Simulation summary

GGA-PBEsol gives YMoO4 (I41/amd) a volume of 14 Å³ per atom.